Computed values

## oxygen vacancy near the a-HfO2/a-InGa3Zn2O8 interface, 1.0 Å into the amorphous HfO2 from interface 1, total charge +1, reaction: H in the O vacancy → the vacancy + H on a nearby anion
r2SCAN results
remark: one path at one site in one model; the products have a lower arrangement; only H's modes are counted; not checked against measurements
zero-point correction to the forward barrier (with hydrogen): -0.061 eV
zero-point correction to the forward barrier (with deuterium): -0.043 eV
zero-point correction to the reverse barrier (with hydrogen): -0.169 eV
zero-point correction to the reverse barrier (with deuterium): -0.120 eV
zero-point correction to the reaction energy (with hydrogen): 0.109 eV
zero-point correction to the reaction energy (with deuterium): 0.077 eV

## an N dangling bond (backed by two Si) near the interface of nitrided SiO2 on Si0.75Ge0.25(110) strained to Si, 0.3 Å into the amorphous SiO2 from interface 2, total charge +1, reaction: N-H → bare N + H in a nearby bond
r2SCAN results
remark: one path at one site in one model; the atom ends bonded to another, not bare; the bonds that change differ from those named; a carrier stays in the bands, so the reacting atoms have another charge; only H's modes are counted; not checked against measurements
zero-point correction to the forward barrier (with hydrogen): -0.171 eV
zero-point correction to the forward barrier (with deuterium): -0.121 eV
zero-point correction to the reverse barrier (with hydrogen): -0.081 eV
zero-point correction to the reverse barrier (with deuterium): -0.057 eV
zero-point correction to the reaction energy (with hydrogen): -0.090 eV
zero-point correction to the reaction energy (with deuterium): -0.063 eV

## Ge dangling bond back-bonded to three Ge atoms near the GeO2/Ge(001) interface, 0.9 Å into the Ge from interface 1, total charge 0, reaction: Ge-H + HF → Ge-F + H2
r2SCAN results
remark: one path at one site in one model; only H's modes are counted; not checked against measurements
zero-point correction to the forward barrier (with hydrogen): -0.129 eV
zero-point correction to the forward barrier (with deuterium): -0.091 eV
zero-point correction to the reverse barrier (with hydrogen): 0.008 eV
zero-point correction to the reverse barrier (with deuterium): 0.006 eV
zero-point correction to the reaction energy (with hydrogen): -0.137 eV
zero-point correction to the reaction energy (with deuterium): -0.097 eV

## a Si dangling bond (backed by three O) near the interface of SiO2 on the polar faces of 4H-SiC, 4.6 Å into the amorphous SiO2 from interface 1, the Si face, (0001), of 4H-SiC against SiO2, total charge 0, reaction: Si-H + H′2 → Si-H′ + HH′
r2SCAN results
remark: one path at one site in one model; only H's modes are counted; the same calculation in HSE06 missed its lab check
zero-point correction to the forward barrier (with hydrogen): 0.055 eV
zero-point correction to the forward barrier (with deuterium): 0.039 eV
zero-point correction to the reverse barrier (with hydrogen): 0.062 eV
zero-point correction to the reverse barrier (with deuterium): 0.044 eV
zero-point correction to the reaction energy (with hydrogen): -0.007 eV
zero-point correction to the reaction energy (with deuterium): -0.005 eV

## three-coordinated Si dangling-bond site (all three neighbours Si) near the interface of HfO2/SiO2 on a Si(001) substrate, 0.6 Å into the Si from interface 4, the lower (001) face of Si against SiO2, total charge 0, reaction: Si-H → H in one of that atom's back bonds
r2SCAN results
remark: one path at one site in one model; only H's modes are counted; the same calculation in HSE06 missed its lab check
zero-point correction to the forward barrier (with hydrogen): -0.055 eV
zero-point correction to the forward barrier (with deuterium): -0.039 eV
zero-point correction to the reverse barrier (with hydrogen): -0.020 eV
zero-point correction to the reverse barrier (with deuterium): -0.014 eV
zero-point correction to the reaction energy (with hydrogen): -0.035 eV
zero-point correction to the reaction energy (with deuterium): -0.025 eV

## regular O site near the interface between amorphous InGaZnO4 and amorphous SiO2 on top of it, 2.2 Å into the amorphous InGaZnO4 from interface 1, total charge +1, reaction: O-H → H on another O, sought towards the channel's middle
r2SCAN results
remark: one path at one site in one model; the products have a lower arrangement; only H's modes are counted; not checked against measurements
zero-point correction to the forward barrier (with hydrogen): -0.147 eV
zero-point correction to the forward barrier (with deuterium): -0.104 eV
zero-point correction to the reverse barrier (with hydrogen): -0.146 eV
zero-point correction to the reverse barrier (with deuterium): -0.103 eV
zero-point correction to the reaction energy (with hydrogen): -0.001 eV
zero-point correction to the reaction energy (with deuterium): 0.000 eV

## N dangling bond (backed by two Si) near the interface of Si3N4 on Si(001), 0.1 Å into the Si from interface 2, total charge 0, reaction: N-H → bare N + H in a nearby bond
r2SCAN results
remark: one path at one site in one model; only H's modes are counted; not checked against measurements
zero-point correction to the forward barrier (with hydrogen): -0.162 eV
zero-point correction to the forward barrier (with deuterium): -0.115 eV
zero-point correction to the reverse barrier (with hydrogen): -0.039 eV
zero-point correction to the reverse barrier (with deuterium): -0.027 eV
zero-point correction to the reaction energy (with hydrogen): -0.124 eV
zero-point correction to the reaction energy (with deuterium): -0.087 eV

## N DB with three Ga back bonds near the Al2O3/(0001) GaN interface, 1.1 Å into the GaN from interface 2, the N face, (000-1), of GaN against Al2O3, total charge 0, reaction: N• + H2 → N-H + H
r2SCAN results
remark: one path at one site in one model; the start was held apart, and is no minimum; the released atom ends up bonded, not free; a doubtful saddle; no saddle lies above both ends; only H's modes are counted; not checked against measurements
zero-point correction to the forward barrier (with hydrogen): 0.000 eV
zero-point correction to the forward barrier (with deuterium): 0.000 eV
zero-point correction to the reverse barrier (with hydrogen): -0.038 eV
zero-point correction to the reverse barrier (with deuterium): -0.027 eV
zero-point correction to the reaction energy (with hydrogen): 0.038 eV
zero-point correction to the reaction energy (with deuterium): 0.027 eV

## regular O site near the interface between amorphous In2O3 and amorphous HfO2 on top of it, 0.0 Å into the amorphous HfO2 from interface 1, total charge +1, reaction: O-H → H on another O, sought towards the channel's middle
r2SCAN results
remark: one path at one site in one model; may include a change elsewhere in the stack; only H's modes are counted, with one too many at the saddle; not checked against measurements
zero-point correction to the forward barrier (with hydrogen): -0.021 eV
zero-point correction to the forward barrier (with deuterium): -0.015 eV
zero-point correction to the reverse barrier (with hydrogen): -0.033 eV
zero-point correction to the reverse barrier (with deuterium): -0.023 eV
zero-point correction to the reaction energy (with hydrogen): 0.011 eV
zero-point correction to the reaction energy (with deuterium): 0.008 eV

## a regular Al-O bond near the interface of Al2O3 on As-terminated In0.5Ga0.5As(001), 1.0 Å into the amorphous Al2O3 from interface 1, the upper As-terminated (001) face of In0.5Ga0.5As against Al2O3, total charge 0, reaction: Al-O + HF → Al-F + H-O
r2SCAN results
remark: one path at one site in one model; the bonds that change differ from those named; only H's modes are counted, with one too many at the saddle; not checked against measurements
zero-point correction to the forward barrier (with hydrogen): -0.068 eV
zero-point correction to the forward barrier (with deuterium): -0.048 eV
zero-point correction to the reverse barrier (with hydrogen): -0.109 eV
zero-point correction to the reverse barrier (with deuterium): -0.077 eV
zero-point correction to the reaction energy (with hydrogen): 0.041 eV
zero-point correction to the reaction energy (with deuterium): 0.029 eV

## O vacancy near the a-HfO2/monolayer-WS2 interface, 6.1 Å into the amorphous HfO2 from interface 1, total charge +1, reaction: H in the O vacancy → the vacancy + H on a nearby anion
r²SCAN+rVV10 results
remark: one path at one site in one model; only H's modes are counted, with one too many at the saddle; not checked against measurements
zero-point correction to the forward barrier (with hydrogen): -0.025 eV
zero-point correction to the forward barrier (with deuterium): -0.017 eV
zero-point correction to the reverse barrier (with hydrogen): -0.128 eV
zero-point correction to the reverse barrier (with deuterium): -0.091 eV
zero-point correction to the reaction energy (with hydrogen): 0.103 eV
zero-point correction to the reaction energy (with deuterium): 0.073 eV

## oxygen vacancy (V_O) in the vicinity of the Al2O3/Al0.25Ga0.75N(0001) interface, 0.8 Å into the amorphous Al2O3 from interface 1, the Ga face, (0001), of Al0.25Ga0.75N against Al2O3, total charge +1, reaction: H in the O vacancy → the vacancy + H on a nearby anion
r2SCAN results
remark: one path at one site in one model; only H's modes are counted; not checked against measurements
zero-point correction to the forward barrier (with hydrogen): -0.047 eV
zero-point correction to the forward barrier (with deuterium): -0.033 eV
zero-point correction to the reverse barrier (with hydrogen): -0.171 eV
zero-point correction to the reverse barrier (with deuterium): -0.121 eV
zero-point correction to the reaction energy (with hydrogen): 0.124 eV
zero-point correction to the reaction energy (with deuterium): 0.088 eV